Simulation summary

We ran HSE03 on orthorhombic GaInAl2Te4 (I222) (remark: doubtful: it includes the strain energy of another functional's geometry) and found that its energy of mixing from In3GaTe4 and Al3GaTe4 in the I-42m structure is -47.32 meV/atom.